Computed values

formula	symmetry	case	theory	remark	result
orthorhombic CaMn4Al8	Immm, #71	neutral calcium-on-aluminum antisite (12-fold site), 26-atom cell	r2SCAN	-	near-Fermi-level density of states (DOS, window half-width ≈ 0.4 eV) 0.538 states/eV per atom; spin polarization P close to the Fermi level -27.73 %; net magnetic moment of the simulation cell (spin only) 19.98 μ_B; highest spin magnetic moment among all atomic sites 2.788 μ_B
monoclinic In5Ga2Sn4	C2/m, #12	neutral tin-site vacancy (8-fold site), 33-atom cell	r2SCAN+D3(BJ)-ATM	-	near-Fermi-level density of states (DOS, window half-width ≈ 0.4 eV) 0.443 states/eV per atom
tetragonal Y8AuGe5	I-4, #82	neutral gold-on-germanium antisite (site 1 of 2), 28-atom cell	r2SCAN	-	near-Fermi-level density of states (DOS, window half-width ≈ 0.4 eV) 0.636 states/eV per atom
tetragonal Co3Ni4Cu	P4mm, #99	substitutional platinum on the nickel site (next to 4 Cu and 8 Ni), 25% Pt	WC	-	near-Fermi-level density of states (DOS, window half-width ≈ 0.4 eV) 1.196 states/eV per atom; spin polarization P close to the Fermi level -55.67 %; net magnetic moment of the simulation cell (spin only) 6.885 μ_B; highest spin magnetic moment among all atomic sites 1.731 μ_B
filled skutterudite NdRu4Sb12	-	substitutional palladium on the ruthenium site, 12.5% Pd	HISS	-	near-Fermi-level density of states (DOS, window half-width ≈ 0.4 eV) 0.077 states/eV per atom; spin polarization P close to the Fermi level 44.37 %; net magnetic moment of the simulation cell (spin only) 6 μ_B; highest spin magnetic moment among all atomic sites 3.109 μ_B
monoclinic La4BiAs2Te	P2/m, #10	neutral arsenic-site vacancy (site 1 of 2), 32-atom cell	PBEsol	-	near-Fermi-level density of states (DOS, window half-width ≈ 0.4 eV) 0.445 states/eV per atom
tetragonal In2TiZnN	P4/mmm, #123	-	r2SCAN	-	near-Fermi-level density of states (DOS, window half-width ≈ 0.4 eV) 0.676 states/eV per atom
monoclinic VSnS2Se2	Pm, #6	substitutional phosphorus on the selenium site (site 1 of 4), 25% P	r2SCAN+D3(BJ)	-	near-Fermi-level density of states (DOS, window half-width ≈ 0.4 eV) 0.373 states/eV per atom; spin polarization P close to the Fermi level 78.30 %; net magnetic moment of the simulation cell (spin only) 3.042 μ_B; highest spin magnetic moment among all atomic sites 1.711 μ_B
tetragonal FeAuZn	P4/nmm, #129	-	vdW-DF-cx	-	near-Fermi-level density of states (DOS, window half-width ≈ 0.4 eV) 0.573 states/eV per atom; spin polarization P close to the Fermi level -35.36 %; highest spin magnetic moment among all atomic sites 2.421 μ_B
tetragonal HfNb11Mn8Ru4	I4/mmm, #139	-	PBEsol	-	near-Fermi-level density of states (DOS, window half-width ≈ 0.4 eV) 0.764 states/eV per atom
orthorhombic iron dinitride (FeN2)	Pnnm, #58	substitutional zinc on the iron site, 1 in 8	vdW-DF2	-	near-Fermi-level density of states (DOS, window half-width ≈ 0.4 eV) 0.945 states/eV per atom
tetragonal Zr5Te4	I4/m, #87	substitutional selenium on the tellurium site, 1 in 12	mBEEF	-	near-Fermi-level density of states (DOS, window half-width ≈ 0.4 eV) 0.643 states/eV per atom
tetragonal CrAu6In	P4/mmm, #123	-	r2SCAN	not the ground state	near-Fermi-level density of states (DOS, window half-width ≈ 0.4 eV) 0.371 states/eV per atom; spin polarization P close to the Fermi level 6.81 %; highest spin magnetic moment among all atomic sites 4.002 μ_B
monoclinic TiAl7	P2/m, #10	-	r2SCAN	-	near-Fermi-level density of states (DOS, window half-width ≈ 0.4 eV) 0.449 states/eV per atom
orthorhombic Sc3AsS2	Immm, #71	neutral native arsenic interstitial, 30-atom cell	rMS-RPBEl	-	near-Fermi-level density of states (DOS, window half-width ≈ 0.4 eV) 0.398 states/eV per atom
Pd3As	P1	Si substituting for As, 1 in 8	HSE06	-	near-Fermi-level density of states (DOS, window half-width ≈ 0.4 eV) 0.322 states/eV per atom
InB5P3As3	Cm	-	r2SCAN-L	-	near-Fermi-level density of states (DOS, window half-width ≈ 0.4 eV) 0.113 states/eV per atom
trigonal LaSc2NO2	P-3m1, #164	neutral scandium-site vacancy, 24-atom cell	TASK	-	near-Fermi-level density of states (DOS, window half-width ≈ 0.4 eV) 0.178 states/eV per atom
orthorhombic Y2Pd5Cu5	Pmmm, #47	substitutional platinum on the palladium site (next to 4 Cu, 5 Pd and 3 Y), 1 in 10	r2SCAN-L	-	near-Fermi-level density of states (DOS, window half-width ≈ 0.4 eV) 0.331 states/eV per atom
monoclinic CoPdNi2Si4	Pm, #6	substitutional platinum on the nickel site (6-fold site), 25% Pt	PBEsol	-	near-Fermi-level density of states (DOS, window half-width ≈ 0.4 eV) 0.285 states/eV per atom
tetragonal Ti2NiB2	P4/mbm, #127	substitutional manganese on the nickel site, 1 in 8	HSE12s	-	near-Fermi-level density of states (DOS, window half-width ≈ 0.4 eV) 0.370 states/eV per atom
tetragonal Zr3Fe2Rh	P4/mmm, #123	neutral rhodium-site vacancy, 24-atom cell	v2-sregTM	-	near-Fermi-level density of states (DOS, window half-width ≈ 0.4 eV) 0.707 states/eV per atom; spin polarization P close to the Fermi level 21.55 %; net magnetic moment of the simulation cell (spin only) 3.821 μ_B; highest spin magnetic moment among all atomic sites 1.170 μ_B
hexagonal Au7Cu2	P-62m, #189	neutral boron interstitial, 27-atom cell	HISS	doubtful	near-Fermi-level density of states (DOS, window half-width ≈ 0.4 eV) 0.215 states/eV per atom
orthorhombic CaPtSb	Pnma, #62	substitutional silicon on the antimony site, 1 in 8	HSE06	-	near-Fermi-level density of states (DOS, window half-width ≈ 0.4 eV) 0.308 states/eV per atom